{"formula": "Y2AlInCl8", "sg": "P-1", "xc": "rVV10", "formation energy from the elements [eV per atom]": -1.94}